{"formula": "4H-silicon carbide", "sg": "P6₃mc, hexagonal", "case": "Be_C center, 4H polytype, charge -1, spin 1/2, on the quasi-cubic site of C, about Cs symmetry, nucleus: Si with 3 C at 1.88 to 1.92 Å and 1 Be at 2.02 Å, 2.02 Å from the atom with the most spin, mean of 2 alike", "xc": "DFT-HSE06", "remark": "the isotropic part lacks core polarization", "isotropic ²⁹Si hyperfine coupling a [MHz]": -158, "axial ²⁹Si hyperfine coupling b (A∥ = a + 2b) [MHz]": -29.6}
{"formula": "galena (PbS)", "sg": "Fm-3m", "case": "interstitial Cl", "xc": "DFT-HSE06", "remark": "a lower state may be missing; the guest may have taken a host atom's site; spin-orbit coupling matters here, and is left out; this method missed its lab check", "transition level above valence band (+1/-1) [eV]": 0.53, "transition level below conduction band (+1/-1) [eV]": 0.28}